DFT results

[DFT-PBEsol] BiSb3Y4 [I4/mmm, #139] (remark: doubtful: the average over energy may be far from the value at the Fermi level itself, and can even change the other way): average DOS within approximately ±0.4 eV of the Fermi level = 0.171 states/eV per atom
[DFT-PBEsol] FeIr2Mg [P4/mmm, #123]: average DOS within approximately ±0.4 eV of the Fermi level = 0.881 states/eV per atom, highest spin magnetic moment among all atomic sites = 2.035 μ_B
[r2SCAN+SOC] Ga3La4Ni [Pmm2, #25], Zr incorporated on the La sublattice (9-fold site), 1 in 16: average DOS within approximately ±0.4 eV of the Fermi level = 0.881 states/eV per atom
[PET-MAD-S 1.6 (machine-learned potential)] CMoW [Pca2_1, #29]: softest optical mode frequency at q = 0 (negative if unstable) = 100.2 cm-1
[DFT-HSE06] AuSbSn4 (010) [C2/c, #15], 8.7 Å film (remark: doubtful: it includes the strain energy of another functional's geometry): surface energy σ = 0.5 J/m^2
[rev-vdW-DF2] Al2InSc5 [I4/mcm, #140], Ti incorporated on the Sc sublattice (6-fold site), 1 in 20 (remark: doubtful: it includes the strain energy of another functional's geometry): ΔE_sub = 0.5 eV
[r2SCAN+D3(BJ)] Ag2Cl4Zn [I-4, #82], Se incorporated on the Cl sublattice, 5% Se: net spin magnetization integrated over the cell = 1 μ_B, highest spin magnetic moment among all atomic sites = 0.364 μ_B
[optPBE-vdW] Cr3V [Cmcm, #63]: average DOS within approximately ±0.2 eV of the Fermi level = 0.583 states/eV per atom